First-principles data

Within r2SCAN+rVV10, the (10-10) surface of Sc3Zr2Bi3 (P63/mcm) is found to have a surface formation energy of 1.18 J m⁻². the Y$_{15}$Ga$_{3}$TeS$_{11}$ (122) surface (P1, #1) was studied in r2SCAN, where its surface formation energy equals 0.72 J m⁻². the Ni$_{2}$In$_{2}$Sn (10$\bar{1}$1) surface (P3m1, #156) (nonmagnetic calculation) was studied in r2SCAN, where its surface formation energy equals 0.92 J m⁻². Within r2SCAN, the Ti$_{5}$Si$_{2}$N$_{8}$ (0001) surface (P$\bar{3}$m1, #164) is found to have a surface formation energy of 0.06 J m⁻². the RbHf$_{2}$N$_{3}$ (103) surface (I4/mmm, #139) was studied in r2SCAN, where its surface formation energy equals 1.45 J m⁻². Within r2SCAN+rVV10, the Zn$_{4}$GaAl$_{5}$Se$_{12}$ (2$\bar{2}$1) surface (P1, #1) is found to have a surface formation energy of 0.59 J m⁻². Within r2SCAN, the (103) surface of Sm2WC2 (P42/mnm) is found to have a surface formation energy of 1.76 J m⁻². Within r2SCAN, the (213) surface of Cs2CaSiO4 (I-4) (remark: perhaps lowered by a distortion) is found to have a surface formation energy of 0.67 J m⁻². the Ta$_{3}$GaSi$_{5}$ (001) surface (C2, #5) was studied in r2SCAN, where its surface formation energy equals 2.39 J m⁻². The (10-11) surface of Mg8Si7PoF48 (R-3) was studied in r2SCAN, where its surface formation energy equals 0.93 J m⁻². The (13-1) surface of Cs2AgH2I2F3 (C2) was studied in r2SCAN+rVV10 (remark: perhaps lowered by a distortion), where its surface formation energy equals 0.24 J m⁻². the LuScAs$_{2}$ (10$\bar{1}$1) surface (P6$_{3}$mc, #186) was studied in r2SCAN, where its surface formation energy equals 1.27 J m⁻².